DFT results

r2SCAN run on YMg₉Zn₃ (C2/m) finished: interband ε2 (0.5 eV) = 105, interband ε2 (0.75 eV) = 71, interband ε2 (1 eV) = 58, interband ε2 (1.25 eV) = 53, interband ε2 (1.5 eV) = 44, interband ε2 (2 eV) = 24
r2SCAN run on Sc₂RhAl₃ (P6₃/mmc) finished: interband ε2 (3 eV) = 12, interband ε2 (5 eV) = 9.4
r2SCAN run on Ca₅Pd₄Au (P4/mmm) finished: interband ε2 (0.5 eV) = 26, interband ε2 (0.75 eV) = 44, interband ε2 (1 eV) = 68, interband ε2 (1.25 eV) = 33, interband ε2 (1.5 eV) = 14, interband ε2 (2 eV) = 6.1
r2SCAN run on Pt₃AuO₆ (Cmmm) finished: interband ε2 (0.5 eV) = 0.49, interband ε2 (0.75 eV) = 1.6, interband ε2 (1 eV) = 1.7, interband ε2 (1.25 eV) = 3.8, interband ε2 (1.5 eV) = 8.5, interband ε2 (2 eV) = 14
r2SCAN run on Sc2Cu4As5 (I4/mmm) finished: interband ε2 (3 eV) = 13, interband ε2 (5 eV) = 9.4
r2SCAN run on Ti₃W (Fm3̄m) finished: interband ε2 (0.5 eV) = 22, interband ε2 (0.75 eV) = 15, interband ε2 (1 eV) = 32, interband ε2 (1.25 eV) = 29, interband ε2 (1.5 eV) = 20, interband ε2 (2 eV) = 14
r2SCAN run on TaNbNi (Fddd) finished: interband ε2 (3 eV) = 17, interband ε2 (5 eV) = 13
r2SCAN run on CaYIrAg (P4mm) finished: interband ε2 (3 eV) = 6.7, interband ε2 (5 eV) = 7.6
r2SCAN run on In₁₅GaSn₄ (P4/mmm) finished: interband ε2 (0.5 eV) = 131, interband ε2 (0.75 eV) = 74, interband ε2 (1 eV) = 35, interband ε2 (1.25 eV) = 28, interband ε2 (1.5 eV) = 33, interband ε2 (2 eV) = 18
r²SCAN+rVV10 run on La₆NSe₃S₂ (C2/m) finished: interband ε2 (0.5 eV) = 83, interband ε2 (0.75 eV) = 43, interband ε2 (1 eV) = 20, interband ε2 (1.25 eV) = 8.3, interband ε2 (1.5 eV) = 4.2, interband ε2 (2 eV) = 2.0
r2SCAN run on ErCoGa5 (P4/mmm) finished: interband ε2 (3 eV) = 23, interband ε2 (5 eV) = 8.0
r2SCAN run on VPtAl2 (P4/mmm) finished: interband ε2 (3 eV) = 15, interband ε2 (5 eV) = 10